* monoclinic Co6NiPt in C2/m: DFT (r2SCAN) second-order elastic constant C11 352 GPa, second-order elastic constant C12 183 GPa, second-order elastic constant C13 126 GPa, second-order elastic constant C22 264 GPa, second-order elastic constant C23 186 GPa, second-order elastic constant C33 313 GPa
* cubic Rb2CuFeCl6 in Fm-3m: r2SCAN+U average QTAIM charge of Rb 0.88 e, average QTAIM charge of Cu 0.83 e, average QTAIM charge of Fe 1.58 e, average QTAIM charge of Cl -0.70 e
* tetragonal Ba2Au4In3Sn in P-4m2: DFT (r2SCAN) D(EF) 0.55 per eV per atom
* hexagonal Ni5Si3 in P63/mcm: DFT (r2SCAN) ε1 at 633 nm 0.83, imaginary part of the dielectric function at 633 nm 19